r²SCAN run on Sr4Au (Pm-3m) finished: R(450 nm) = 49 %, R(550 nm) = 75 %, R(633 nm) = 77 %, R(650 nm) = 77 %
r²SCAN run on Nb6PtGe (Pm-3) finished: ε_2^inter(3 eV) = 18, ε_2^inter(5 eV) = 11